Simulation summary

formula & space group & system & theory & remark & result \\
\hline
4H-SiC with SiO$_2$ films on its polar faces & - & C atom (bonded to 1 C at 1.38 Å and 2 Si at 1.84 to 1.87 Å; bonded to the added C; 3.3 Å into the 4H-SiC from the interface at the C face (000-1) of 4H-SiC) at interstitial C (charge 0; 2.4 Å into the 4H-SiC from the interface at the C face (000-1) of 4H-SiC) in a stack & PBEsol ΔSCF on HSE06 geometries & atoms' shifts narrowly missed their lab check; one small model of the interface & core-level C 1s binding-energy shift (relative to the same atom without the defect) 0.34 eV; initial-state part of the C 1s shift (relative to the same atom without the defect) 0.56 eV; final-state (screening) part of the C 1s shift (relative to the same atom without the defect) -0.22 eV \\
gas-phase dissociative ionization e⁻ + NEt3 → CH3CH2N(CH2CH2)CH2CH3 + H⁺ + 2 e⁻ & - & parent molecule: triethylamine & r2SCAN-D4//ωB97X-D3(BJ) & - & thermochemical threshold energy at 0 K 17.65 eV \\
amorphous InGaZnO$_4$ & - & O atom (bonded to 1 In, 1 Ga and 2 Zn; 2.67 Å from the defect) at an O vacancy (charge +2; the missing O was bonded to 2 In and 2 Ga; nearest metals Ga at 2.2 Å, In at 2.3 Å, Ga at 2.3 Å, In at 2.7 Å and Zn at 3.0 Å) & r²SCAN & not checked against measurements; a learned potential made the glass; includes a lasting rearrangement of the glass; without the cell's charged background, about 0.2 eV higher per unit of positive charge; with the core hole its sign may differ & initial-state O 1s binding-energy shift (relative to its element's mean in the defect-free film) 0.22 eV; initial-state O 1s binding-energy shift (relative to the same atom without the defect) 0.40 eV \\
amorphous multicomponent oxide with In, Ga and Zn cations in a mole ratio of 2:1:1 & - & Ga atom (bonded to 4 O; 3.65 Å from the defect) at an O vacancy (charge 0; the missing O was bonded to 1 In, 1 Ga and 2 Zn; nearest metals In at 1.5 Å, Ga at 1.8 Å, Zn at 1.8 Å, Zn at 2.8 Å and Ga at 3.7 Å) & LAK on r2SCAN geometries & such values missed their lab check; a learned potential made the glass & quadrupole coupling C_Q of ⁷¹Ga 14.3 MHz \\
La substituting for Hf in a Ti$_3$AlC(001)/monoclinic HfO$_2$(001)/Ti$_3$AlC(001) stack & - & 5.3 Å from the electrode's outer plane at interface 1, in the monoclinic HfO2, at a site bonded to 7 O, 7.5×10¹³ per cm² & r²SCAN & one site in one model; not checked against measurements & formation energy at the electrode's Fermi level (against double hcp La and hcp Hf) 0.14 eV \\
Al$_3$Sc & Pm$\bar{3}$m & L12 structure, in tension along [111], other stresses relaxed & r²SCAN & - & volume change (at 15% tensile strain) 12.0 %; volume change (at 17.5% tensile strain) 14.0 %; volume change (at 20% tensile strain) 16.2 %; volume change (at 22.5% tensile strain) 18.3 %; volume change (at 25% tensile strain) 20.6 % \\
NMe3 adsorbed on α-cristobalite SiO2(101) with 2.4 OSiMe3 and 2.4 OH per nm² & - & coverage 0.61 per nm², intact & r2SCAN+rVV10 & distant slab atoms move, so it may depend on the cell's size; one of several forms of this termination & shortest hydrogen bond (O-H···N, from the surface's H to the acceptor) 1.65 Å; largest change in C-N bond length on adsorption 0.011 Å \\
surface reaction between Al(CH$_3$)$_3$Cl* and MoO$_2$Cl* giving Al(CH$_3$)$_2$Cl* and MoO$_2$(CH$_3$)Cl* on molybdenum (110) & - & - & optB88-vdW//rev-vdW-DF2 & the same calculation in rev-vdW-DF2 missed its lab check; a pose with a barely broken bond is lower; a lower minimum lies just before the saddle; only an estimate, as no saddle converged; further bonds break past the saddle & activation barrier from the separately adsorbed reactants 0.52 eV \\
bare Ru(0001) & - & reaction Ru(chd)(CO)3 → Ru(chd)(CO)2* + CO* (Ru(chd)(CO)3 = tricarbonyl(1,3-cyclohexadiene)ruthenium) at a full inhibitor layer of trimethoxy(propyl)silane (bound by Si(nPr)(OMe)3 → SiC6H15O3* + ½ H2; 1.9 per nm²), 1.57 nm² cell & optB88-vdW//r2SCAN+rVV10 & not checked against measurements; the inhibitors move aside, over an unknown barrier & reaction energy (from the separated reactants to the adsorbed products) -1.80 eV \\
gas-phase reaction CoCp(CO) + cyclo[NHSiH2NHSiH2] → CoH(cyclo[NSiH2NHSiH2])Cp(CO) & - & second reactant: a molecular model of a silazane ring of two Si; surface modeled: silicon nitride & ωB97M-V//ωB97X-D3(BJ) & not checked against measurements; a structure keeps a stray imaginary mode & activation enthalpy at 298 K (from separated reactants, singlet path) 81.9 kJ/mol \\
hydroxylated m-HfO$_2$($\bar{1}$11) slab with 2.3 singly coordinated and 2.3 bridge-bonded OH groups per nm² of surface & - & O atom (in C9H17HfN2O3; bonded to H and O, and to Hf of the surface; donating an H bond to O) of the adsorbed product of the step O-Hf(C5H5)(NMe2)2* + O3 → O-Hf(C5H5)(NMe2)(NMeCH2-OOOH)* (earlier: HfCp(NMe2)3 binds at O-H and loses NMe2 as HNMe2), coverage 0.76 per nm² & PBEsol ΔSCF on r2SCAN+rVV10 geometries & its lab check passed, but had no case like this; the product may have lower forms; less sure, as electrons probably drifted into a level that the hole pulls down & core-level O 1s binding energy (from the vacuum level of the adsorbate-free surface, calibrated to one measured line) 538.04 eV; core-level O 1s binding-energy shift (relative to the substrate's own line) 2.69 eV \\
a-InGaO (In:Ga = 1:1) & - & O atom (bonded to 2 In and 1 Ga; to 3 In and 1 Ga without the defect; 3.24 Å from the defect) at an O vacancy (charge 0; the missing O was bonded to 2 In and 1 Ga; nearest metals In at 1.6 Å, In at 1.8 Å, Ga at 2.2 Å, Ga at 3.6 Å and Ga at 3.7 Å) & LAK on r2SCAN geometries & such values missed their lab check; a learned potential made the glass & quadrupole coupling C_Q of ¹⁷O 3.47 MHz \\